Compound; Symmetry; Case; Theory; Remark; Result
spinel manganese thiochromite (111); Fd-3m, cubic; -; RPBE; -; "H adsorption energy (RPBE) 0.29 eV; energy of adsorption of OH (GGA-RPBE) -0.68 eV; RPBE adsorption energy difference ΔE_H − ΔE_OH 0.97 eV"
hexagonal SrGaSn (10-14); P63/mmc, hexagonal; -; RPBE; relaxed again to a volume 8% larger than its try's; "H adsorption energy (RPBE) -0.28 eV; energy of adsorption of OH (GGA-RPBE) -1.05 eV; RPBE adsorption energy difference ΔE_H − ΔE_OH 0.77 eV"
orthorhombic LiCu2O2 (001); Pnma, orthorhombic; -; RPBE; relaxed again to a volume 9% larger than its try's; "H adsorption energy (RPBE) 0.10 eV; energy of adsorption of CH3 (GGA-RPBE) 1.45 eV; RPBE adsorption energy difference ΔE_H − ΔE_CH3 -1.35 eV"
ZrTa5C5; C2/m; (010) surface; RPBE; -; H adsorption energy (RPBE) -0.32 eV
hexagonal Zr2Fe3Si (0001); P63/mmc, hexagonal; -; RPBE; -; "H adsorption energy (RPBE) -0.68 eV; S adsorption energy (RPBE) -3.06 eV; difference in energy of adsorption (H minus S) at the GGA-RPBE level 2.38 eV"
tetragonal NbCuSi2 (001); P4/nmm, tetragonal; -; RPBE; -; H adsorption energy (RPBE) -0.34 eV
Fe13Co3; P4/mmm; (110) surface; RPBE; -; "H adsorption energy (RPBE) -0.55 eV; energy of adsorption of OH (GGA-RPBE) -0.59 eV; RPBE adsorption energy difference ΔE_H − ΔE_OH 0.04 eV"
tetragonal TiTaCu (110); P4/nmm, tetragonal; slab: large; RPBE; -; "H adsorption energy (RPBE) -0.88 eV; energy of adsorption of OH (GGA-RPBE) -1.628 eV; RPBE adsorption energy difference ΔE_H − ΔE_OH 0.75 eV"
hercynite (iron aluminate); -; (100)-oriented surface; RPBE; -; H adsorption energy (RPBE) -0.25 eV
orthorhombic CaPtAl (101); Pnma, orthorhombic; -; RPBE; -; "H adsorption energy (RPBE) -0.271 eV; energy of adsorption of CO (GGA-RPBE) -0.91 eV; RPBE adsorption energy difference ΔE_H − ΔE_CO 0.64 eV"
hexagonal LaCu5Sn; P63/mmc, hexagonal; -; RPBE; -; H adsorption energy (RPBE) -0.34 eV
tetragonal CuAuSn (110); I4/mmm, tetragonal; slab: large; RPBE; -; "H adsorption energy (RPBE) -0.01 eV; O adsorption energy (RPBE) 0.74 eV; difference in energy of adsorption (H minus O) at the GGA-RPBE level -0.75 eV"
hexagonal Ta3AlB8 (0001); P6/mmm, hexagonal; -; RPBE; -; H adsorption energy (RPBE) -0.27 eV
tetragonal Hf4TaOs5; P4/mmm, tetragonal; -; RPBE; -; "H adsorption energy (RPBE) -1.00 eV; energy of adsorption of OH (GGA-RPBE) -1.461 eV; RPBE adsorption energy difference ΔE_H − ΔE_OH 0.46 eV"
Ta2ReB2; P4/mbm; (201) surface; RPBE; -; H adsorption energy (RPBE) -0.86 eV
triclinic Pt13B2 (-112); P-1, triclinic; -; RPBE; -; "H adsorption energy (RPBE) -0.95 eV; S adsorption energy (RPBE) -0.997 eV; difference in energy of adsorption (H minus S) at the GGA-RPBE level 0.04 eV"